Computed values

1. rhombohedral ScNbC2 (scandium niobium carbide) in R-3m, no. 166, (11-20) face, 6.4 Å film: DFT (PBEsol) WF 3.40 eV
2. monoclinic K8Sn3SiO12 in Pm, no. 6: r2SCAN meta-GGA (remark: doubtful) orientationally averaged effective hole mass (harmonic average) 3.172 mₑ
3. CuIn5S4Se4 in Cmm2, neutral O interstitial, 28-atom cell, from the pure elements: DFT (PBE) formation enthalpy -0.27 eV
4. monoclinic LuNbO4 (lutetium niobium oxide) in P2_1, no. 4, (0 0 1) face, 5.3 Å film: DFT (PBE) conduction band minimum below the vacuum level 1.52 eV